Simulation summary

When the reaction MoO2Cl2 → MoO2Cl* + Cl* on hydroxylated wurtzite ZnO(0001) (5.6 bridging OH/nm²) (A = 1.08 nm² per cell) is calculated with ωB97M-V//r2SCAN+rVV10 (remark: r2SCAN+rVV10 missed its lab check on barriers; a higher saddle may lie on the way; a lower path may exist; includes a rearrangement of the surface; other bonds change too; the polar slab has an unscreened field), the activation barrier from the adsorbed state is 0.21 eV.
When a freestanding 0.76 nm (100) film of Rh (No. 225) (thickness: 4 atomic layers, top-side adsorbate: ordered Cl at 6.9 atoms/nm², temperature: 300 K, transport direction: [011]) is calculated with r2SCAN meta-GGA (remark: not checked against measurements; for the clean film: magnetic here, unlike the bulk, perhaps spuriously; for the clean film: functionals differ widely on its moments), the fraction of the adsorbate-free film's ballistic conductance along the same lattice direction is 0.820.
When gaseous Ta(NEt)Cl3 (name: trichloro(ethylimido)tantalum) is calculated with ωB97X-D3(BJ), the Hirshfeld partial charge on tantalum is 0.63 e, the Hirshfeld charge on the ethylimido ligand is -0.18 e and the net charge on each Cl atom from Hirshfeld population analysis is -0.15 e.
We ran r2SCAN+rVV10 on the reaction WF6 → WF5* + F* (opening one of the surface's Si-O bonds) on methylated amorphous SiO$_{2}$ with 2.8 Si-CH$_{3}$/nm² and 1.4 OH/nm² (model of SiOCH) (A = 1.45 nm² per cell) (remark: not checked against measurements; one patch of a glass that a learned potential made; the slab may have a lower form) and found that its adsorbed-product state energy with respect to the isolated reactants is 0.11 eV.
When ScNiP (No. 62) (at the r2SCAN equilibrium geometry, lattice constants ordered b < a < c) is calculated with r2SCAN + Boltzmann transport with a constant mean free path (remark: this method missed its lab check; its Fermi surface is small, so slight doping could change this greatly; the mean Hall coefficient's sign depends on the scattering that is assumed; the bands' parts of the mean Hall coefficient nearly cancel, so unequal scattering could change even its sign; so anisotropic that a polycrystal's value can lie far from the mean), the ordinary low-field Hall coefficient R$_{H}$ for B ∥ a at 295 K (negative for electrons) is -387 ×10⁻¹⁰ m³/C, the low-field ordinary Hall constant at 295 K for a field applied along the b direction (positive if hole-like) is 10.2 ×10⁻¹⁰ m³/C, the ordinary Hall coefficient R$_{0}$ in the low-field limit (T = 295 K, H ∥ c, negative for electrons) is 247 ×10⁻¹⁰ m³/C and the direction-averaged initial slope dρ_H/dB of the ordinary Hall resistivity at 295 K (negative if electron-like) is -43.3 ×10⁻¹⁰ m³/C.
When the reaction of OH⁻ with GeH(GeH$_{3}$)$_{2}$-H (a germanium cluster model) in water that breaks the Ge–H bond (3 additional explicit water molecules, 1 M etchant, direct pathway without adduct formation) is calculated with ωB97M-V/SMD//B3LYP-D4 (remark: this method missed its lab check), the Gibbs free energy of the reactant complex relative to the separated reactants at 25 °C is 34.0 kJ mol⁻¹, the Gibbs free energy change from the separated reactants to the bond-cleaved intermediate bearing a new group on the central atom at 25 °C is 115.2 kJ mol⁻¹, the relative free energy of the second transition structure (H transfer) at 25 °C, with the sum of the isolated reactants set to zero is 120.5 kJ mol⁻¹ and the G$_{rel}$ of the product complex (25 °C, reference: infinitely separated reactants) is 21.3 kJ mol⁻¹.
When the aqueous oxidation of the Si-H bond of Si(OSiH3)(SiH3)2-H (a cluster model of silicon's native oxide) by peracetic acid (3 further explicit waters, etchant at 1 mol/L, an alternative to the lowest path found, one-step oxidation) is calculated with PBE0-D3(BJ)/SMD//B3LYP-D4 (remark: this method missed its lab check), the Gibbs free energy barrier at 25 °C (largest rise from the reactants or any preceding minimum) is 110.1 kJ mol⁻¹.
When the reaction Ca(acac)* + F* + Sn(acac)2(g) → Ca(acac)2* + SnF(acac)(g) at a top Ca atom (originally bonded to 7 F) on CaF$_{2}$(111) surface (surface area of 1.52 nm² per cell) is calculated with HSE06-D3(BJ)//r2SCAN+rVV10 (remark: not checked against measurements; crowded by its periodic images), the reaction energy of the ligand's uptake is 0.05 eV.
We ran r2SCAN+rVV10 on the ligand transfer O* + SiF4 → O-SiF3* + F*, which hands F to a top Mo atom (originally bonded to 6 O) on bare alpha-MoO$_{3}$(010) (surface area of 1.29 nm² per cell) (remark: the slab may be too thin) and found that its ΔE$_{ZPE}$ for the barrier measured from the adsorbed state is 0.00 eV, its ZPE correction to E$_{TS}$ (referenced to separated reactants) is 0.02 eV, its ZPE contribution to the adsorption energy of the unreacted adsorbed state is 0.02 eV and its ΔZPE of reaction (separated reactants → product) is 0.04 eV.
We ran transition-state theory on HSE06-D3(BJ)//r2SCAN+rVV10 on the reaction Al(CH3)3(g) + H* → Al(CH3)2* + CH4(g) (exchange with a surface group; the molecule's C atom bonds to the surface group's H atom, and the rest of the molecule stays on the surface) at a surface N atom on H-covered (000$\bar{1}$) surface of GaN (H-covered to 0.75 monolayer, 1.05 nm² periodic surface cell) (remark: not checked against measurements) and found that its log10 of the reaction rate per free site in s⁻¹ from the gas at 1 Torr and 700 °C is 4.5, its log10 of the reaction rate per free site in s⁻¹ from the gas at 1 Torr and 900 °C is 3.7, its log10 of the reaction rate per free site in s⁻¹ from the gas at 1 Torr and 1100 °C is 3.1, its log10 k$_{ads}$→TS (k in s⁻¹) at 700 °C is 6.2, its log10 k$_{ads}$→TS (k in s⁻¹) at 900 °C is 7.4 and its log10 k$_{ads}$→TS (k in s⁻¹) at 1100 °C is 8.3.
When molybdenum in an interstitial position ($\mathrm{Mo_{i}}$) in InN (Mo chemical potential of -1.07 eV relative to its elemental reference) is calculated with r2SCAN with HSE06 band edges (remark: an unsure finite-size correction; a lower state may be missing; not checked against measurements), the ΔE$_{f}$(q = +5) with the Fermi energy at the VBM is 0.63 eV and the formation energy for E$_{F}$ in the middle of the band gap is 2.33 eV.
When an O vacancy holding one H (charge 0; as H on metal; the missing O was bonded to 3 Ga; nearest metals Ga at 1.7 Å, Ga at 2.0 Å, Ga at 2.2 Å, Ga at 3.0 Å and Ga at 3.4 Å) in Ga$_{2}$O$_{3}$ in the amorphous state is calculated with HSE06 hybrid DFT (remark: not checked against measurements; a learned potential made the glass), the relative energy E$_{rel}$ (zero at the mean of the two neighboring charge states, positive for a never-stable form) is 1.41 eV.
When vacancy-mediated ruthenium diffusion on the molybdenum sublattice in Mo (path: the lowest for long-range travel) is calculated with DFT (PBEsol) (remark: a rival form or path lies close; this method missed its lab check), the pressure derivative of the migration barrier, dE_m/dP is -0.2 Å^3, the dE_m/dε for in-plane biaxial strain, (110) plane (ε > 0 in tension, min. over orientations) is -55 meV/%, the strain derivative of the migration barrier for biaxial strain in the (110) plane (tensile positive), maximum over orientations is 40 meV/%, the min. dE_m/dε over orientations (uniaxial stress ∥ [100], tensile ε > 0) is -14 meV/% and the upper limit over orientations of the slope of hopping barrier versus tensile strain, uniaxial loading along [100] is 10 meV/%.
When an O atom (bonded to 2 In and 1 Ga at 1.92 to 2.12 Å) in amorphous In-Ga-Zn oxide (In:Ga:Zn = 2:2:1) (defect-free, quenched sample 4) is calculated with r2SCAN with semicore states (remark: such values missed their lab check; a learned potential made the glass), the NQCC C_Q for ¹⁷O is 3.51 MHz.
When an O atom (neighbours Ga at 1.88 Å (which has 5 O), Ga at 2.02 Å (5 O), In at 2.20 Å (6 O), In at 2.23 Å (5 O)) in amorphous indium gallium oxide with an atomic In:Ga ratio of 1:1 (sample 2, generated by quenching, no defect introduced, smeared by 1 eV, energy axis anchored to the peak position measured for ZnO) is calculated with LAK with a full core hole on r2SCAN geometries (remark: such values missed their lab check; a learned potential made the glass), the oxygen K-edge XAS onset (0.25 Mb cross-section threshold) is 532.53 eV, the spectral centroid E$_{c}$ of the oxygen K-edge absorption in the range 528 to 548 eV is 538.60 eV, the oxygen K-edge absorption peak energy (1st of 3 peaks) is 534.8 eV, the energy of the 2nd of 3 peaks in the O K-edge XANES is 537.5 eV and the O K-edge XANES peak position (peak 3 of 3) is 539.6 eV.
When the reaction SiH3SiH2SiH2* → SiH3SiH2* + SiH2* on Si-terminated C49-TiSi2(021) (axes a < c < b) is calculated with optB88-vdW//rev-vdW-DF2 (remark: the same calculation in rev-vdW-DF2 missed its lab check), the transition-state energy relative to the adsorbed reactant is 0.68 eV.
When the reaction O-H* + Mo(NMe2)4 → O-Mo(NMe2)3* + HNMe2 (Mo(NMe2)4 = tetrakis(dimethylamido)molybdenum) on hydroxylated ($\bar{1}$11) surface of monoclinic ZrO$_{2}$, with 4.5 bridging OH groups per nm² (A = 1.33 nm² per cell) is calculated with HSE06-D3(BJ)//r2SCAN+rVV10 (remark: not checked against measurements), the reaction energy including product desorption, relative to the separated reactants is -1.63 eV and the annealed-surface reaction energy, separated reactants to separated products is -1.86 eV.
We ran RPBE ΔSCF on r2SCAN+rVV10 geometries on a surface Al atom (bonded to 6 Ni and 2 Al, and to N of the adsorbate; 0.2 Å above the adsorbate-free surface's top heavy atom; one of 2 alike) beside intact adsorbed SiH(NMe2)3 on bare NiAl(110) (coverage 1.08 per nm²) (remark: its lab check passed, but had no case like this; at best metastable, as a reacted form is lower) and found that its ΔBE(Al 2p3/2) vs. the substrate peak is 0.26 eV.
When wurtzite Al$_{0.75}$Sc$_{0.25}$N doped with Si (6.25% of cation sites), charge-compensated by cation vacancies (2.08% of cation sites) ((0001) thin film under -1% biaxial strain, one quasirandom Al$_{32}$Sc$_{12}$Si$_{3}$N$_{48}$ supercell) is calculated with DFT (PBEsol) (remark: the same calculation in r2SCAN+rVV10 missed its lab check), the thickness-extensional coupling factor squared, k_t² is 13.5 %.
When the reaction CH2NH2* → CH2* + NH2* on Ru(0001) is calculated with rev-vdW-DF2, the TS C···N distance (bond cleavage) is 2.03 Å, the rigid-slab imaginary frequency at the first-order saddle point, given as a positive number is 428 cm⁻¹, the total net Bader charge of the adsorbed species in the TS geometry is -0.44 e and the zero-point energy correction to the forward activation energy is -0.18 eV.
When the reactant complex of the gas-phase reaction Ru(tmm)(CO)2 + Si(OH)(NH2)3 → RuH(OSi(NH2)3)(tmm)(CO)2 (singlet; second reactant: a molecular model of a silanol on nitride; surface modeled: silicon nitride; tmm: trimethylenemethane) is calculated with ωB97X-D3(BJ), the H–O distance (bond broken in the reaction) is 0.97 Å, the Mayer bond order of the H–O bond broken in the reaction is 0.89, the ruthenium–hydrogen distance for the bond that the reaction forms is 2.83 Å, the MBO(Ru–H) for the bond formed during the reaction is 0.02, the ruthenium–oxygen distance for the bond that the reaction forms is 3.47 Å and the MBO(Ru–O) for the bond formed during the reaction is 0.00.
We ran rev-vdW-DF2 on the band of the scissor of GeH2 bonded to two Si (2 modes per cell) at the reacting site before the step H* + H* → H2(g) (with one atom from each of two neighbouring top atoms that aren't dimerised (GeH-H and GeH-H); each site atom also has an outer H) on H-terminated Si(001)-(2×1) (in-plane cell area of 2.4 nm²) (remark: not checked against measurements) and found that its surface-normal component of the infrared intensity per cell is 18 km/mol.
We ran RPBE on an O vacancy near the interface of amorphous HfO2 on amorphous InGa3Zn2O8 (0.2 Å into the amorphous HfO2 from interface 1, total charge 0, reaction: the O vacancy + H2 → 2 H on its cations) (remark: one path at one site in one model; the products have a lower arrangement; not checked against measurements) and found that its reverse energy barrier is 0.62 eV.
We ran r2SCAN meta-GGA on Ir$_{45}$Ta$_{55}$ in the amorphous state (nspin = 1, connectivity from covalent radii with 0.45 Å tolerance on their sum) (remark: a learned potential made the glass) and found that its average Ir-Ir CN is 3.72, its mean number of tantalum atoms coordinating each iridium atom is 7.60, its mean number of iridium atoms coordinating each tantalum atom is 6.22 and its average Ta-Ta CN is 7.49.
When an M-phase (P21/c) HfO$_{2}$ ($\bar{1}$01) film with 8 layers of metal ions and vacuum on both sides (pristine surface) is calculated with one-shot HSE06 on r2SCAN+rVV10 orbitals and geometries (remark: this method missed its lab check; the k-mesh can miss a band edge), the ionisation energy I from bulk E$_{v}$ (mean of top and bottom faces) is 7.79 eV.
When the reaction cyclo[C(CHC)CCHCHCH]* + O* → cyclo[C(CHC)CCCHCH]* + OH* on Ir(111) is calculated with rev-vdW-DF2 (remark: this method missed its lab check), the activation barrier with respect to the separately adsorbed reactants is 1.55 eV.
We ran r2SCAN+rVV10 on a P4mm PbTiO$_{3}$(001) ferroelectric capacitor with SrO-terminated SrRuO$_{3}$(001) top and bottom electrodes in short circuit (9 cation planes thick, ending in TiO2, cubic perovskite SrRuO3 strained to fit the film, abrupt single-domain model, polarity named as it started, at the interface that the polarization points toward) (remark: not checked against measurements; the film lost most of its polarization as it relaxed) and found that its interplanar distance from the film's interfacial cation layer to the nearest electrode plane is 1.93 Å, its buckling of the first electrode layer is 0.01 Å, its Bader charge per unit area of the electrode half nearer the interface is 1.18 e/nm², its average net charge on the film's outermost oxygen atoms from Bader analysis is -1.29 e and its maximum height of the film's O atoms above its outermost cation plane is 0.02 Å.
We ran HISS on an O vacancy defect near the interface of an amorphous Al$_{2}$O$_{3}$ film with a β-Ga$_{2}$O$_{3}$($\bar{2}$01) substrate (1.1 Å into the β-Ga2O3 from interface 1, total charge +1, reaction: H in the O vacancy → the vacancy + H on a nearby anion) (remark: one path at one site in one model; the products have a lower arrangement; not checked against measurements) and found that its reverse energy barrier is 0.44 eV and its energy difference between final and initial states, E$_{f}$ − E$_{i}$ is 1.33 eV.
When zinc blende Al$_{0.83}$Sc$_{0.17}$N doped with 12.5% Y on the cation sites (σ = 0, single SQS configuration, Al$_{34}$Sc$_{8}$Y$_{6}$N$_{48}$) is calculated with r2SCAN+rVV10, the crystal volume per cation-sublattice site is 23.65 Å^3.
We ran transition-state theory on r2SCAN+rVV10 on the reaction Ge2H6(g) → GeH3* + GeH3* (dissociative adsorption; the two halves go to facing atoms of two dimer rows) at whichever two nearby dimer atoms give the lowest path (bare Ge and bare Ge) on clean Ge(001)-2×1, strained by −3.0% in its plane (2.41 nm² cell) (remark: this method missed its lab check on barriers) and found that its log10 of the reaction rate per free site in s⁻¹ from the gas at 1 Torr and 300 °C is 0.7, its log10 of the reaction rate per free site in s⁻¹ from the gas at 1 Torr and 400 °C is 0.8, its log10 of the reaction rate per free site in s⁻¹ from the gas at 1 Torr and 500 °C is 0.9, its log10 k$_{ads}$→TS (k in s⁻¹) at 300 °C is 6.7, its log10 k$_{ads}$→TS (k in s⁻¹) at 400 °C is 7.6 and its log10 k$_{ads}$→TS (k in s⁻¹) at 500 °C is 8.2.
We ran r2SCAN meta-GGA on an O atom (bonded to 3 In; 1.67 Å from the defect) at interstitial H (charge -1; as a hydroxyl; nearest metals In at 2.4 Å, In at 2.6 Å, In at 2.6 Å, In at 2.9 Å and In at 3.0 Å) in amorphous indium zinc oxide with an atomic In:Zn ratio of 5:1 (remark: such values missed their lab check; a learned potential made the glass; it may ionize in a larger cell; metals trap two of the electrons, and in HSE06 such forms are almost never as stable as charge +1; includes a lasting rearrangement of the glass) and found that its NQCC C_Q for ¹⁷O is -2.34 MHz and its η (EFG) is 0.67.
We ran ωB97M-V/SMD//B3LYP-D4 on the fourth transition state in the aqueous cleavage of the Si-O bond of Si(OH)F2-OSiH3 (a cluster model of SiO2) by water (helped by HF) (3 further explicit waters, etchant at 1 mol/L, associative path; at this point: Si-O breaks) and found that its Wiberg bond index of the Si–O bond to the leaving group is 0.23, its IAO partial charge of the central Si is 2.01 e and its intrinsic atomic orbital (IAO) charge of the departing oxygen is -0.88 e.